Calculated properties

r²SCAN gives Pr<sub>2</sub>Ni [#12] (remark: 4f moments left out) a site magnetic moment (max.) of 0.09 μB, a magnetisation μ<sub>0M</sub> of 0.06 T, a magnitude of the spin polarisation P at the Fermi energy of 2 % and an energy gain of the FM state over the most stable alternative spin configuration of 6 meV per magnetic atom. r²SCAN gives AgCr<sub>2</sub>Te<sub>4</sub> [#227] a site magnetic moment (max.) of 3.13 μB, a magnetisation μ<sub>0M</sub> of 0.35 T, a magnitude of the spin polarisation P at the Fermi energy of 24 % and an energy gain of the FM state over the most stable alternative spin configuration of 34 meV per magnetic atom. r²SCAN predicts that InTi<sub>4</sub>S<sub>8</sub> [#216] has a site magnetic moment (max.) of 0.52 μB, a magnetisation μ<sub>0M</sub> of 0.00 T, a magnitude of the spin polarisation P at the Fermi energy of 0.00 % and an energy gain of the FM state over the most stable alternative spin configuration of -10 meV per magnetic atom. r²SCAN predicts that trimanganese silicide (Mn<sub>3</sub>Si) [#82] has a site magnetic moment (max.) of 3.55 μB, a magnetisation μ<sub>0M</sub> of 0.00 T, a magnitude of the spin polarisation P at the Fermi energy of 0.00 % and an energy gain of the FM state over the most stable alternative spin configuration of -61 meV per magnetic atom. In the lab, Mn3Si (D0_3, Fm-3m) shows an ordered moment of 1.72 μB (for Mn, 4.2 K, C site). r²SCAN gives EuBCO (Ba<sub>2</sub>EuCu<sub>3</sub>O<sub>7</sub>) a site magnetic moment (max.) of 6.02 μB, a magnetisation μ<sub>0M</sub> of 0.00 T, a magnitude of the spin polarisation P at the Fermi energy of 0.00 % and an energy gain of the FM state over the most stable alternative spin configuration of -55 meV per magnetic atom. r²SCAN predicts that Fe<sub>8</sub>C [#139] has a site magnetic moment (max.) of 3.02 μB, a magnetisation μ<sub>0M</sub> of 2.34 T, a magnitude of the spin polarisation P at the Fermi energy of 16 % and an energy gain of the FM state over the most stable alternative spin configuration of 239 meV per magnetic atom. r²SCAN gives ZrTi<sub>2</sub>Ge [#82] a site magnetic moment (max.) of 0.47 μB, a magnetisation μ<sub>0M</sub> of 0.00 T and a magnitude of the spin polarisation P at the Fermi energy of 0.00 %. r²SCAN+U predicts that Zr<sub>15</sub>VO<sub>32</sub> [#1] (remark: the magnetic order is undecided) has a site magnetic moment (max.) of 0.77 μB, a magnetisation μ<sub>0M</sub> of 0.02 T and an energy gain of the FM state over the most stable alternative spin configuration of 0.0 meV per magnetic atom.